GGA-PBEsol run on α-cristobalite SiO2(101) surface with 4.9 single silanol groups per nm², band of the bend of OH bonded to Hf (the higher in wavenumber of 2 such; one mode per cell) at the reacting site before the step O-HfCl(OH)2* + H2O → O-Hf(OH)3* + HCl (earlier: HfCl4 binds at O-H and loses Cl as HCl, then H2O replaces the grafted group's Cl with OH, releasing HCl (twice)), 1.6 nm² cell (remark: not checked against measurements; less sure, as it couples to atoms that were held; rough, from few k-points) finished: IR intensity per cell summed over both in-plane directions = 180 km/mol
HSE06 hybrid DFT run on hexagonal lanthanum oxide, substitutional Sn impurity at the La site, charge -2, spin 1/2, about C1 symmetry, nucleus: O with 5 La at 2.40 to 2.83 Å, 3.41 Å from the atom with the most spin (remark: this charge is never the stable one) finished: smallest-magnitude principal value of the ¹⁷O hyperfine tensor = -6.16 MHz, ¹⁷O principal hyperfine coupling constant (middle by magnitude) = -6.22 MHz, principal component of A(¹⁷O) with the largest absolute value = -12.6 MHz, core-polarization contribution to the ¹⁷O isotropic hyperfine coupling constant = 1.71 MHz
transition-state theory on r2SCAN+rVV10 run on otherwise H-terminated Si(001)-(2×1) with rebonded SB steps, reaction SiH2Cl2(g) → SiH2Cl* + Cl* (dissociative adsorption) at two neighbouring rebonded atoms at a step's foot (bare Si and bare Si), 4.73 nm² cell (remark: this method missed its lab check on barriers; a lower path may exist) finished: log10[k(800 °C)/s⁻¹], starting from the adsorbed state = 11.0, log10[k(1000 °C)/s⁻¹], starting from the adsorbed state = 11.1
harmonic transition-state theory on r2SCAN+rVV10//rev-vdW-DF2 run on reaction Mo(CH2CHCH2)Cp(CO)2* + O* → Mo(CH2CCH2)Cp(CO)2* + OH* on Mo(111) (remark: the same calculation in rev-vdW-DF2 missed its lab check on barriers) finished: 200 °C forward rate constant per site at unit coverages, log10(k/s⁻¹) = -0.5, 300 °C forward rate constant per site at unit coverages, log10(k/s⁻¹) = 2.1, 400 °C forward rate constant per site at unit coverages, log10(k/s⁻¹) = 3.9, log₁₀(k_−1/s⁻¹), reverse step, per site with θ = 1 for each reacting adsorbate, T = 300 °C = 2.7
rev-vdW-DF2//r2SCAN+rVV10 run on monoclinic HfO2(-111) with hydroxyl coverages of 2.3 OH/nm² (terminal) and 2.3 OH/nm² (bridging), reaction Cr(CO)6 → Cr(CO)5* + CO (neutral ligand's displacement), 1.31 nm² cell (remark: not checked against measurements; the barrier may be largely the molecule's release from another site) finished: apparent barrier referenced to separated reactants = 0.94 eV, ΔE‡_rev (adsorbed products) = 1.08 eV
r2SCAN meta-GGA run on cubic rhodium aluminide (RhAl) [Pm-3m, no. 221], P bound to the Al vacancy, P next to 8 Rh and 6 Al (remark: rough, from a coarse k-mesh) finished: V_rel = -0.5 Å^3
r2SCAN molecular dynamics run on bare rutile TiO2(110), recoil ejection of Ti from the surface, kick along the outward normal to the Ti atom, which has 5 Ti-O bonds to the surface and lies 1.44 Å below the highest atom, 1.15 nm² cell at 0 K, one trajectory after a recoil of 27.24 eV finished: net upward shift of the titanium atom 47.13 fs into the trajectory = 3.56 angstrom, net upward shift of the titanium atom 57.1 fs into the trajectory = 4.01 angstrom, net upward shift of the titanium atom 70.62 fs into the trajectory = 4.54 angstrom, net upward shift of the titanium atom 85.46 fs into the trajectory = 5.08 angstrom
a mean-field microkinetic model on r2SCAN+rVV10//rev-vdW-DF2 (worse than guessing on published processes) run on thermal ALD recipe for Ru on Ru(10-11) (Ru(acac)3 dose, purge, H2O dose, purge), doses: 10 Pa for 2 s then 100 Pa for 10 s, with 5 s purges, acac: acetylacetonate (remark: this model missed its lab check; the precursor already loosens a ligand as it lands; the model has no sink for the precursor's carbon, so any that stays limits growth; no sign that the precursor is stable) finished: T_max of the ALD window (temperature scan from 50 to 400 °C) = 400 °C